DFT results

HSE06 with spin-orbit coupling predicts that TaNb2N3 (tantalum niobium nitride) (space group P-6m2) has a log₁₀ of the HSE06 free-electron density n (cm⁻³) at 300 K of 19.8.